DFT results

reaction Al(CH3CH(CH2)CH3)3Cl* + Cu* → Al(CH3CH(CH2)CH3)2Cl* + Cu(CH3CH(CH2)CH3)* on Al-terminated θ-CuAl2(001) by r2SCAN+rVV10//rev-vdW-DF2 (remark: the same calculation in rev-vdW-DF2 missed its lab check; the surface itself rearranges; the saddle is only one stage's, and another may be higher; DFT didn't follow the whole path; the saddle is mainly another motion than the bond's breaking) -> activation barrier from the separately adsorbed reactants 0.48 eV
reactant complex of the gas-phase reaction Ru(EtCp)2 + Si(OH)(NH2)3 → Ru(OSi(NH2)3)(EtCp) + EtCpH, singlet; second reactant: a molecular model of a silanol on nitride; surface modeled: silicon nitride; EtCpH: 1-ethylcyclopentadiene by ωB97X-D3(BJ) -> entropy at 298 K and 1 bar relative to the separated reactants -180.9 J/(mol K), total Hirshfeld charge on the first reactant's atoms 0.02 e
Ru(10-10) + 26.2 O/nm² (adsorbed on the bare surface), in-plane supercell area: 0.92 nm2 by RPBE//r2SCAN+rVV10 (remark: a rebuilt layer, which a real surface needn't reach; r2SCAN+rVV10 missed its lab check on level shifts; r2SCAN+rVV10's magnetism here may be an artefact) -> work function 5.38 eV, change in work function from the unmodified surface 0.81 eV
zinc-blende SiGe (F-43m), Hg on Si's site, an ordered alloy, net spin 2 μB at charge 0 and 1 μB at charge -1 by HISS (remark: the spin is unsure; such values missed their lab check) -> vertical emission energy if radiative (electron capture at charge 0) 0.75 eV, vertical photoionization energy (electron release from charge -1) 1.03 eV, vertical emission energy if radiative (hole capture at charge -1) 0.32 eV, vertical photoionization energy (hole release from charge 0) 0.60 eV
single W-for-Ti substitution 3.8 Å under the mixed Si–Ti termination of Ti$_5$Si$_3$(0001) by BEEF-vdW on rescaled rev-vdW-DF2 geometries (remark: the same calculation in rev-vdW-DF2 missed its lab check on pure metals; not fully relaxed) -> substitution energy (W taken from solid W, Ti returned to solid Ti) 0.53 eV
ion-pair dissociation of gaseous Ru(C$_2$H$_4$) into Ru⁻ and C$_2$H$_4$⁺ by electron impact by B2GP-PLYP-D3(BJ)//ωB97X-D3(BJ) (remark: not checked against measurements; an atom's spin-orbit lowering may be too small) -> thermochemical threshold energy at 0 K 10.97 eV
gas-phase reaction BEt3 + NH3 → BEt2(NH2) + C2H6 by ωB97M-V//PBE0-D3(BJ) (remark: not checked against measurements) -> reaction enthalpy at 298 K -125.8 kJ/mol, Gibbs energy of reaction at 298 K and 1 bar -124 kJ/mol, Gibbs energy of reaction at 500 K and 1 bar -124 kJ/mol, Gibbs energy of reaction at 700 K and 1 bar -124 kJ/mol
amorphous In-Zn oxide (In:Zn = 1:2), O atom (bonded to 1 In and 3 Zn at 1.94 to 2.17 Å), defect-free, quenched sample 2 by DFT-r2SCAN (remark: such values missed their lab check; a learned potential made the glass) -> quadrupole coupling C_Q of ¹⁷O 1.52 MHz, field-gradient asymmetry η 0.27
the reaction Rh(hfac)* + H* → Rh* + Hhfac* on Rh(211), Hhfac: hexafluoroacetylacetone (enol), hfac: hexafluoroacetylacetonate by rev-vdW-DF2 (remark: this method missed its lab check; the saddle is only one stage's, and another may be higher; DFT didn't follow the whole path) -> activation barrier from the separately adsorbed reactants 1.03 eV
OH-terminated amorphous SiO$_2$ (4.1 OH nm⁻²), reaction OH* + APTES → C9H22NO3Si* + H2O (APTES = (3-aminopropyl)triethoxysilane), 1.45 nm² surface unit cell, gas-phase pressure of 10 Pa by transition-state theory on optB88-vdW//r2SCAN+rVV10 (remark: r2SCAN+rVV10 missed its lab check on sticking probabilities; a lower path may exist; one patch of a glass that a learned potential made; the slab has a lower form; with estimated vibrations) -> log10 of the net rate per site in s⁻¹, ignoring competing reactions (150 °C) -6.2, log10 of the net rate per site in s⁻¹, ignoring competing reactions (250 °C) -2.6, log10 of the net rate per site in s⁻¹, ignoring competing reactions (350 °C) -1.9, log10 of the net rate per site in s⁻¹, ignoring competing reactions (450 °C) -2.3
the first intermediate in the aqueous cleavage of the Si-N bond of SiH2(NH2)-NHSiH3 (a cluster model of hydrogen-rich nitride or polysilazane) by H3PO4, 3 further explicit waters, etchant at 1 mol/L, associative path; at this point: adduct by ωB97M-V/SMD//B3LYP-D4 -> Si-N Wiberg bond order (bond to the leaving group) 0.79, intrinsic atomic orbital charge on the central Si 1.26 e, intrinsic atomic orbital charge on the leaving N -1.18 e, Si-O Wiberg bond order (new bond) 0.45
isolated Y atom on defective free-standing ML 1H-TaS$_2$ (one V_S, upper S sublayer), deposited from above, final relaxed position by rev-vdW-DF2 (remark: the same calculation in r2SCAN+rVV10 missed its lab check) -> height above the sheet's mid-plane 2.50 Å
vapor-phase ligand metathesis of B(CH3)3 with AlCl3 giving BCl(CH3)2 and Al(CH3)Cl2 by transition-state theory with Eckart tunneling on CCSD(T)//ωB97X-D3(BJ) (remark: not checked against measurements) -> log10 of the rate constant in cm³ molecule⁻¹ s⁻¹ (100 °C, high-pressure limit) -19.4, log10 of the rate constant in cm³ molecule⁻¹ s⁻¹ (200 °C, high-pressure limit) -18.4, log10 of the rate constant in cm³ molecule⁻¹ s⁻¹ (300 °C, high-pressure limit) -17.6, log10 of the rate constant in cm³ molecule⁻¹ s⁻¹ (400 °C, high-pressure limit) -17.1
B–O bond cleavage in adsorbed BO on Mo(321), leaving B* and O* by harmonic transition-state theory on rev-vdW-DF2 (remark: this method missed its lab check on barriers) -> log10 of the forward rate constant in s⁻¹ (200 °C) 3.7, log10 of the forward rate constant in s⁻¹ (300 °C) 5.2, log10 of the forward rate constant in s⁻¹ (400 °C) 6.4, log10 of the backward rate constant in s⁻¹ (300 °C, per site at unit coverages) 5.9
B2 RuGa (Pm-3m) by TASK (remark: not checked against measurements) -> Fermi surface area summed over both spins 52.3 Å⁻², mean Fermi velocity 7.29 ×10⁵ m/s, density of states at the Fermi level 0.834 states/(eV atom)
gaseous In(SiCl3)Cl2 by PBE0-D3(BJ) -> In-Si distance (centre to ligand) 2.562 Å, In-Cl distance (centre to ligand) 2.316 Å, intrinsic atomic orbital charge on the central In 0.75 e, Bader charge on the central In 1.24 e
ferroelectric LiTaO3 (R3c), interstitial Ti by DD-RSH-CAM (remark: a lower state may be missing; the guest may have taken a host atom's site; less sure for a partly filled d or f shell; this method missed its lab check) -> transition level above valence band (+4/+3) 4.16 eV, transition level below conduction band (+4/+3) 2.46 eV, transition level above valence band (+3/+1) 5.77 eV, transition level below conduction band (+3/+1) 0.85 eV, transition level above valence band (+1/0) 5.95 eV, transition level below conduction band (+1/0) 0.67 eV
Aurivillius-phase SrBi2Ta2O9 (Cmc21), Ca on Sr's site by DFT-r2SCAN (remark: this charge state isn't settled) -> distance from the Ca atom to its nearest neighbour, O (charge +2) 2.33 Å, displacement of the Ca atom from the lattice site (charge +2) 0.30 Å, distance from the Ca atom to its nearest neighbour, O (charge +1) 2.44 Å, displacement of the Ca atom from the lattice site (charge +1) 0.15 Å
H2O adsorbed on bare monoclinic ZrO2(001), coverage 0.93 per nm², intact by rev-vdW-DF2//r2SCAN+rVV10 (remark: the surface is metastable, as it has a lower form; at best metastable, as a reacted form is lower in r2SCAN+rVV10) -> adsorption energy (negative if bound) -1.34 eV
Al-doped Si$_3$Ge (P-4m2, 1.5×10²¹ cm⁻³, 12.5% of Ge sites substituted), ordered alloy supercell, periodic charge-neutral doping, pristine r2SCAN lattice constants, SOC not included by DFT-r2SCAN (remark: the same calculation in HSE06 missed its lab check) -> optical effective mass of the holes 0.383 m_e, unscreened plasma energy 2.33 eV
bare CoSi2(111), ending in a Si-Co-Si trilayer, Si atom (in ClHSi; bonded to H and Cl, and to Co and Si of the surface) of reacted SiH2Cl2 (split into ClH2Si (on Co and Si) and Cl (on Co and Si)), coverage 0.91 per nm² by PBEsol ΔSCF on r2SCAN+rVV10 geometries (remark: its lab check passed, but had no case like this; other products may be lower) -> core-level Si 2p3/2 binding energy (from the Fermi level, calibrated to one measured line) 100.61 eV, core-level Si 2p3/2 binding-energy shift (relative to the substrate's own line) 1.04 eV
N in place of O at the 180° domain wall on (010) in polar orthorhombic (Pca21) Hf0.5Zr0.5O2, with the tetragonal pattern kept and the polar layers in register, cations ordered in planes that alternate along c, at -2% biaxial strain across the polar axis, charge -1, defect at (0.25, 0.75, 0.25) of the non-polar parent's cell, 3-fold O site, one defect per 53 Å² of wall by r2SCAN on r2SCAN+rVV10 geometries (remark: not checked against measurements; the periodic cell distorts the wall's potential step; a lower state, in which the wall leaves or distant rows reverse, isn't counted; uncorrected for its images' field, which can attract the wall) -> binding energy to the wall (positive if they attract) 0.443 eV
InGaZnO$_4$ (R3m) containing 1.4×10²¹ cm⁻³ of Al_Ga defects (11.1% of Ga sites), gallium and zinc occupying different crystal layers, neutral dopant superlattice, r2SCAN cell parameters of the undoped host, SOC excluded by LAK on r2SCAN geometries (remark: not checked against measurements) -> band velocity relative to the undoped band's (corrected for the array's band folding, conduction band, at the level that one electron per dopant would reach) 0.99, spectral weight kept by the unfolded band (conduction band, at the level that one electron per dopant would reach) 99 %, share of the band on Al (conduction band, at the level that one electron per dopant would reach) 0.6 %, share of the band on the replaced atom before doping (conduction band, at the level that one electron per dopant would reach) 1.9 %
In-Ga-Zn oxide (amorphous, 4:2:3 metal atomic ratio), O atom (bonded to 2 In and 1 Ga; 3.28 Å from the defect) at interstitial H (charge -1; as a hydroxyl; nearest metals Ga at 2.3 Å, Zn at 2.5 Å, Zn at 2.5 Å, Zn at 2.5 Å and Ga at 2.6 Å) by LAK on r2SCAN geometries (remark: such values missed their lab check; a learned potential made the glass; it may ionize in a larger cell; metals trap two of the electrons, and in HSE06 such forms are almost never as stable as charge +1) -> quadrupole coupling C_Q of ¹⁷O 3.53 MHz